[MACE-MPA-0 (machine-learned potential)] Na2CsNbO4 (I-42m): shear modulus (Hill average) = 16.45 GPa, Young's modulus (Hill average) = 42.59 GPa, elastic constant C11 = 65.97 GPa, elastic constant C12 = 25.00 GPa, elastic constant C13 = 23.73 GPa, elastic constant C33 = 42.04 GPa
[PBEsol] Lu2YBiO6 (R3, No. 146): shear modulus (Hill average) = 58.77 GPa, Young's modulus (Hill average) = 154.5 GPa, elastic constant C11 = 250.8 GPa, elastic constant C12 = 132.8 GPa, elastic constant C13 = 92.77 GPa
[PET-MAD-S 1.6+D3(BJ) (machine-learned potential)] LaFBrI (R3m): shear modulus (Hill average) = 13.55 GPa, Young's modulus (Hill average) = 34.74 GPa, elastic constant C11 = 83.69 GPa, elastic constant C12 = 36.42 GPa, elastic constant C13 = 7.56 GPa, elastic constant C33 = 24.56 GPa
[MACE-MPA-0 (machine-learned potential)] KNaLiAs (R3m, No. 160): shear modulus (Hill average) = 9.67 GPa, Young's modulus (Hill average) = 23.89 GPa, elastic constant C11 = 44.42 GPa, elastic constant C12 = 13.14 GPa, elastic constant C13 = 8.59 GPa, elastic constant C33 = 12.80 GPa
[PBEsol] K2TlPO4 (Imm2, No. 44): shear modulus (Hill average) = 15.84 GPa, Young's modulus (Hill average) = 41.07 GPa, Poisson's ratio (Hill average) = 0.296, longitudinal speed of sound in a polycrystal = 3.457 km/s, transverse speed of sound in a polycrystal = 1.861 km/s
[PBEsol] ZnCd2HgSe4 (Pmm2): shear modulus (Hill average) = 17.48 GPa, Young's modulus (Hill average) = 47.35 GPa, Poisson's ratio (Hill average) = 0.355, longitudinal speed of sound in a polycrystal = 3.520 km/s, transverse speed of sound in a polycrystal = 1.670 km/s, elastic Debye temperature = 187.1 K
[PET-MAD-S 1.6 (machine-learned potential)] LuGeTe (P4/nmm): shear modulus (Hill average) = 42.87 GPa, Young's modulus (Hill average) = 103.1 GPa, elastic constant C11 = 124.3 GPa, elastic constant C12 = 31.30 GPa, elastic constant C13 = 36.73 GPa, elastic constant C33 = 74.42 GPa
[PET-OMAD-S (machine-learned potential)] SnHgS2 (R3m, No. 160): shear modulus (Hill average) = 13.64 GPa, Young's modulus (Hill average) = 36.83 GPa, Poisson's ratio (Hill average) = 0.350, longitudinal speed of sound in a polycrystal = 3.068 km/s, transverse speed of sound in a polycrystal = 1.474 km/s, elastic Debye temperature = 167.9 K
[SevenNet-l3i5 (machine-learned potential)] Ni5Pd3Ag2 (C2, No. 5): shear modulus (Hill average) = 55.33 GPa, Young's modulus (Hill average) = 149.0 GPa, highest zone-centre vibration of the computed cell = 249.7 cm⁻¹, energy of mixing from Pd4Ag and Ni4Ag in the Immm structure = 44.71 meV/atom, Poisson's ratio (Hill average) = 0.347, longitudinal speed of sound in a polycrystal = 4.840 km/s
[r2SCAN] Mn3Pb (P63/mmc) (remark: doubtful): shear modulus (Hill average) = 39.91 GPa, Young's modulus (Hill average) = 98.26 GPa, elastic constant C11 = 97.84 GPa, elastic constant C12 = 33.53 GPa, elastic constant C13 = 40.04 GPa, elastic constant C33 = 132.5 GPa
[MACE-MPA-0 (machine-learned potential)] AgZnNO4 (I-4, No. 82) (remark: doubtful: the cell is unstable against strain in DFT): shear modulus (Hill average) = 17.18 GPa, Young's modulus (Hill average) = 48.10 GPa, elastic constant C11 = 112.2 GPa, elastic constant C12 = 72.43 GPa, elastic constant C13 = 66.43 GPa, elastic constant C33 = 93.51 GPa
[PET-OMAD-S (machine-learned potential)] Hg5SeTe4 (I-4, No. 82): shear modulus (Hill average) = 11.70 GPa, Young's modulus (Hill average) = 32.09 GPa, elastic constant C11 = 54.06 GPa, elastic constant C12 = 33.32 GPa, elastic constant C13 = 37.28 GPa, elastic constant C33 = 49.26 GPa
[MACE-MPA-0 (machine-learned potential)] HfTaAl (Ima2, No. 46) (remark: doubtful: it relaxed to a cell whose proportions differ from the given one's by over 8%): shear modulus (Hill average) = 47.69 GPa, Young's modulus (Hill average) = 129.0 GPa, Poisson's ratio (Hill average) = 0.352, longitudinal speed of sound in a polycrystal = 4.282 km/s, transverse speed of sound in a polycrystal = 2.046 km/s, elastic Debye temperature = 257.8 K
[MACE-MPA-0 (machine-learned potential)] LaNiRuGe2 (I-4m2, No. 119): shear modulus (Hill average) = 43.65 GPa, Young's modulus (Hill average) = 112.3 GPa, elastic constant C11 = 144.9 GPa, elastic constant C12 = 45.06 GPa, elastic constant C13 = 73.77 GPa, elastic constant C33 = 114.6 GPa
[PET-OMat-S (machine-learned potential)] Ba3PtAu2P3 (R32): shear modulus (Hill average) = 28.61 GPa, Young's modulus (Hill average) = 74.67 GPa, elastic constant C11 = 112.0 GPa, elastic constant C12 = 45.77 GPa, elastic constant C13 = 43.73 GPa, elastic constant C33 = 87.80 GPa
[SevenNet-0 (machine-learned potential)] VRh2 (Cmcm, No. 63): shear modulus (Hill average) = 41.60 GPa, Young's modulus (Hill average) = 118.1 GPa, Poisson's ratio (Hill average) = 0.420, longitudinal speed of sound in a polycrystal = 5.409 km/s, transverse speed of sound in a polycrystal = 2.012 km/s, elastic Debye temperature = 283.3 K
[PET-OMat-S (machine-learned potential)] Cu3PSe4 (P-43m, No. 215): shear modulus (Hill average) = 27.74 GPa, Young's modulus (Hill average) = 72.86 GPa, elastic constant C11 = 89.26 GPa, elastic constant C12 = 52.98 GPa, elastic constant C44 = 36.87 GPa, Poisson's ratio (Hill average) = 0.313
[MACE-MPA-0 (machine-learned potential)] KRb3Li2Bi2 (Pm, No. 6): shear modulus (Hill average) = 7.39 GPa, Young's modulus (Hill average) = 18.48 GPa, highest zone-centre vibration of the computed cell = 402.3 cm⁻¹, energy of mixing from Rb2LiBi and K2LiBi in the Cmcm structure = 2.796 meV/atom, Poisson's ratio (Hill average) = 0.250, longitudinal speed of sound in a polycrystal = 2.449 km/s
[PBEsol] CdSiF6 (R-3, No. 148): shear modulus (Hill average) = 21.21 GPa, Young's modulus (Hill average) = 48.25 GPa, elastic constant C11 = 45.29 GPa, elastic constant C12 = -6.26 GPa, elastic constant C13 = 20.21 GPa
[PET-OMat-S (machine-learned potential)] Cs2ScInTe4 (C2): shear modulus (Hill average) = 3.83 GPa, Young's modulus (Hill average) = 10.04 GPa, Poisson's ratio (Hill average) = 0.309, longitudinal speed of sound in a polycrystal = 1.822 km/s, transverse speed of sound in a polycrystal = 0.958 km/s, elastic Debye temperature = 88.69 K
[PBEsol] Sr4Au2AsP (P2/m, No. 10): shear modulus (Hill average) = 17.79 GPa, Young's modulus (Hill average) = 45.37 GPa, Poisson's ratio (Hill average) = 0.275, longitudinal speed of sound in a polycrystal = 3.145 km/s, transverse speed of sound in a polycrystal = 1.753 km/s
[PBEsol] Lu2WO6 (I-42m, No. 121): shear modulus (Hill average) = 47.24 GPa, Young's modulus (Hill average) = 127.6 GPa, elastic constant C11 = 177.9 GPa, elastic constant C12 = 127.4 GPa, elastic constant C13 = 111.1 GPa
[PBEsol] SrHe2TiF6 (Fm-3m, No. 225): shear modulus (Hill average) = 20.25 GPa, Young's modulus (Hill average) = 53.98 GPa, elastic constant C11 = 140.6 GPa, elastic constant C12 = 10.36 GPa, elastic constant C44 = 6.69 GPa
[PET-OMat-S (machine-learned potential)] Ti2Ru3 (I4/mmm, No. 139): shear modulus (Hill average) = 92.89 GPa, Young's modulus (Hill average) = 243.3 GPa, elastic constant C11 = 359.4 GPa, elastic constant C12 = 138.9 GPa, elastic constant C13 = 141.9 GPa, elastic constant C33 = 350.7 GPa